Calculated properties

- otherwise hydrogen-covered silicon (110) surface, reaction Si3H8(g) → SiH(SiH3)2* + H* (dissociative adsorption) at two top atoms that surface each other across a trough (bare Si and bare Si), 1.25 nm² simulation cell: rev-vdW-DF2//r2SCAN+rVV10 (remark: r2SCAN+rVV10 missed its lab check on barriers; the saddle may be that of another motion) barrier height referenced to the adsorbed state 0.01 eV, apparent barrier referenced to separated reactants -0.53 eV, energy barrier of the reverse step 2.05 eV, effective energy barrier (largest climb from any state to any later state on the path) 0.01 eV